Crystal & Space group & System & Theory & Remark & Result & experimental value \\
\hline
ZrSSe & P6₃mc & - & HSE06+D3(BJ) & - & lowest optical phonon at the zone centre (negative if imaginary) 27.47 cm⁻¹ & - \\
Mg₂HfS₃O & Cm & - & GGA-PBEsol & - & lowest optical phonon at the zone centre (negative if imaginary) 86.09 cm⁻¹; mean electronic relative permittivity 5.092; long-wavelength refractive index (mean over directions) 2.256 & - \\
InGaBAlP₄ & Pm & - & GGA-PBEsol & - & lowest optical phonon at the zone centre (negative if imaginary) 57.75 cm⁻¹ & - \\
CrNi₂ & P6₃/mmc & - & r²SCAN & doubtful & lowest optical phonon at the zone centre (negative if imaginary) 76.79 cm⁻¹ & - \\
RuPt₃Ni₂ & P3m1 & - & GGA-PBEsol & - & lowest optical phonon at the zone centre (negative if imaginary) 37.25 cm⁻¹ & - \\
Hf₂Ti₂P & P3̄m1 & - & HSEsol & - & lowest optical phonon at the zone centre (negative if imaginary) 89.39 cm⁻¹ & - \\
TiRu₃C & Pm3̄m & in the unit cell of ZrRu₃C & MACE-MPA-0 (machine-learned potential) & - & lowest optical phonon at the zone centre (negative if imaginary) -76.30 cm⁻¹ & - \\
ZnTl₂ & I4/mcm & in the unit cell of ZnIn₂ & GGA-PBEsol & - & lowest optical phonon at the zone centre (negative if imaginary) 39.73 cm⁻¹ & - \\
SrCu₂S₂ & I4/mmm & - & PET-MAD-S 1.6 (machine-learned potential) & - & lowest optical phonon at the zone centre (negative if imaginary) 80.94 cm⁻¹ & - \\
ordered Sn₀.₅Ge₀.₅Se₂ & C2/m & biaxially strained by -0.75% in the (100) plane & rVV10 & - & lowest optical phonon at the zone centre (negative if imaginary) 54.22 cm⁻¹ & - \\
ordered Ga₀.₅Al₀.₅As & P3m1 & biaxially strained by +1.5% in the (0001) plane & GGA-PBEsol & - & lowest optical phonon at the zone centre (negative if imaginary) 61.29 cm⁻¹; mean lattice thermal conductivity at 300 K 32.68 W/(m K); lattice thermal conductivity across the c axis at 300 K 34.63 W/(m K); mean lattice thermal conductivity at 300 K with a single isotope of each element 33.13 W/(m K) & unstrained Ga0.5Al0.5As (alloy, F-43m): thermal conductivity 11 W/(m K) (alloy) \\
ZnSc₂GeN₄ & I4̄ & in the unit cell of ZnSc₂SnN₄ & r²SCAN & - & lowest optical phonon at the zone centre (negative if imaginary) 159.8 cm⁻¹ & - \\
GaAl₃P₃Sb & Cm & pressurized to 1 GPa & PET-OMat-S (machine-learned potential) & - & lowest optical phonon at the zone centre (negative if imaginary) 58.14 cm⁻¹ & - \\
Bi₂S₂Se & R3̄m & +0.8% [11̄00] uniaxial strain & r²SCAN+D3(BJ) & - & lowest optical phonon at the zone centre (negative if imaginary) 41.96 cm⁻¹ & - \\
ScZn3GaO6 & R3m & - & MACE-MPA-0 (machine-learned potential) & - & lowest optical phonon at the zone centre (negative if imaginary) 55.15 cm⁻¹ & - \\
Zr₃In & Pmmm & - & r²SCAN & - & lowest optical phonon at the zone centre (negative if imaginary) 109.7 cm⁻¹ & - \\